Computed values

threefold vacancy beside Ti and Sc in HfO2 at Δμ(O) = −2 eV by r2SCAN (Freysoldt) -> thermal ionization energy of the first trapped electron 1.61 eV, defect correlation energy U 0.454 eV, binding energy E_b 1.36 eV